Calculated properties

formula, space group, method, result, experiment
CaLiSiPN4, No. 82, HSE06, calculated lowest direct bandgap 6.30 eV, -
TaTiO4I, No. 25, HSE06, calculated lowest direct bandgap 1.15 eV, -
TlSCN (thallous thiocyanate), No. 57, r²SCAN, calculated lowest direct bandgap 2.70 eV, -
InAlSe3, Cmc21, HSE06+D3, calculated lowest direct bandgap 2.20 eV; ρ_calc 5.13 g/cm3; energy relative to competing phases 9 meV/atom, -
RbClF2, No. 123, HSE06, calculated lowest direct bandgap 4.60 eV, -
TlHCO2 (thallous formate), No. 52, HSE06, calculated lowest direct bandgap 4.41 eV, -
Zr2CaBaO6, No. 105, r²SCAN, calculated lowest direct bandgap 4.10 eV, -
CuC4N3, No. 4, HSE06, calculated lowest direct bandgap 3.56 eV, -
CdPt3O6, Cmmm, HSE06, calculated lowest direct bandgap 1.21 eV; calculated band-gap energy (incl. SOC) 1.11 eV, -
Sb2O3 (antimony sesquioxide), No. 4, HSE06, calculated lowest direct bandgap 3.91 eV, "Sb2O3 (orthorhombic, Pccn): optical gap 3.3 eV"
Sn3F8 (tritin octafluoride), No. 12, HSE06, calculated lowest direct bandgap 4.83 eV, -
ZnCd2Te3, No. 36, r2SCAN+rVV10, calculated lowest direct bandgap 1.40 eV, -
SnGeSe2, No. 26, r2SCAN+rVV10, calculated lowest direct bandgap 1.24 eV, -
SrHSeBr, No. 12, HSE06, calculated lowest direct bandgap 4.27 eV, -
beta-zirconium nitride iodide, -, HSE06, calculated lowest direct bandgap 2.74 eV, -
perovskite caesium calcium hydride, No. 221, HSE06, calculated lowest direct bandgap 4.30 eV, -